| Formula | Symmetry | System | Theory | Result | measured |
|---|---|---|---|---|---|
| ScGe2BiTe5 | P3m1 | -2% biaxial strain parallel to (0001) | GW (G₀W₀@PBEsol) | theoretical Eg (direct) 0.911 eV | - |
| Ba2Lu2S5 | Ima2 | - | HSE06 | theoretical Eg (direct) 2.885 eV | - |
| GeSe2 | I-42d | +0.8% biaxial strain parallel to (001) | HSE06 | theoretical Eg (direct) 2.813 eV; harmonic mean of the directional hole effective masses 0.523 m0; strain energy Es 0.178 meV/atom; half-trace of the in-plane stress tensor (compression negative) 0.126 GPa | unstrained GeSe2 (P21/c): band gap 2.5 eV (crystalline) |
| MgSn5Se6 | C2/m | strained +3.6% in shear between [100] and [010] | r2SCAN | theoretical Eg (direct) 0.481 eV | - |
| InGa5AsP5 | P3m1 | - | HSE06 | theoretical Eg (direct) 1.311 eV | - |
| HgZn4SeTe4 | Cm | at p = 6 GPa | vdW-DF-cx | theoretical Eg (direct) 0.908 eV | - |
| PbCdSTe | R3m | - | HSE06 | theoretical Eg (direct) 1.147 eV | - |
| C6H8B2O4 | P-1 | - | HSE06+D3 | theoretical Eg (direct) 4.456 eV | - |
| MgAl2TiO6 | P-3m1 | - | HSE06 | theoretical Eg (direct) 1.231 eV | - |
| orthorhombic ZnGeN2 | Pna21 | uniaxially strained by +2.25% along [100], zero transverse strain | HSE06 | theoretical Eg (direct) 3.126 eV | unstrained ZnGeN2 (orthorhombic, Pna21): band gap 3.3 eV (direct) |
| SrCaFeN2 | C2/m | - | HSE06 | theoretical Eg (direct) 2.242 eV; maximum spin magnetic moment on a single atom 3.220 μ_B | - |
| chalcopyrite CuGaSe2 | I-42d | +3.6% shear strain between [110] and [001] | EV93 | theoretical Eg (direct) 0.563 eV | unstrained CuGaSe2 (chalcopyrite, I-42d): band gap 1.68 eV (300 K) |
| GaAl3P2As2 | Amm2 | -2.4% biaxial strain in (010), no Poisson relaxation | LDA | theoretical Eg (direct) 1.169 eV | - |
| Ruddlesden–Popper Ba3Zr2O7 | - | - | r2SCAN | theoretical Eg (direct) 3.820 eV | - |
| RbCN5O2 | Cc | - | PBEsol | theoretical Eg (direct) 2.815 eV | - |
| Li4Ba2SrCaP4 | C2/m | uniaxially strained by -0.75% along [100] | PBEsol | theoretical Eg (direct) 0.883 eV | - |